First-principles data

compound  symmetry  case  theory  result
lanthanum yttrium oxide (LaYO$_3$)  Imma  +2% biaxial strain in the (100) plane  mBJ  hole mass (harmonic mean over directions) 1.465 m_e
K2Ti4O9  C2/m  +2.4% uniaxial strain along [010], other dimensions held  PBEsol  hole mass (harmonic mean over directions) 4.429 m_e; energy relative to the unstrained cell 4.853 meV/atom; uniaxial stress, positive in tension 4.790 GPa